At the SevenNet-l3i5 (machine-learned potential) level, Ba2RuNbO6 (P4/mmm) shows a bulk modulus of 158 GPa.
At the r2SCAN+D3(BJ) level, Ba2P (R-3m) (remark: doubtful) shows a formation energy of -1.02 eV/atom.